thermal ALD of copper on Cu(111) with [CuCl]3 as the precursor and B2H6 as the co-reactant, doses: 10 Pa for 2 s then 100 Pa for 10 s, with 5 s purges | a mean-field microkinetic model on optB88-vdW//rev-vdW-DF2 (worse than guessing on published processes) (remark: this model missed its lab check; growth may be false or begin too cold, as the functionals may put it too far downhill) | lower limit of the ALD temperature window (scanned from 50 to 400 °C): 50 °C | maximum ALD window temperature in a 50–400 °C scan: 150 °C
thermal ALD of Rh on Rh(100) from Rh(acac)(cod), then O2, then H2, doses: 10 Pa for 2 s then 100 Pa for 10 s then 100 Pa for 10 s, with 5 s purges, acac: acetylacetonate, cod: 1,5-cyclooctadiene | a mean-field microkinetic model on rev-vdW-DF2 (worse than guessing on published processes) (remark: this model missed its lab check; the model has no sink for the precursor's carbon, so any that stays limits growth; saturation is unsure, as dense layers rebuild the surface; the precursor may go on decomposing, so the real window may end far lower; the film may be impure) | lower limit of the ALD temperature window (scanned from 50 to 400 °C): 150 °C
Ir-on-Ir(111) thermal ALD (Ir(hfac)(CO)2 → H2), doses: 10 Pa for 2 s then 100 Pa for 10 s, with 5 s purges, hfac: hexafluoroacetylacetonate | a mean-field microkinetic model on r²SCAN+rVV10//rev-vdW-DF2 (worse than guessing on published processes) (remark: this model missed its lab check; the model has no sink for the precursor's carbon, so any that stays limits growth) | lower limit of the ALD temperature window (scanned from 50 to 400 °C): 200 °C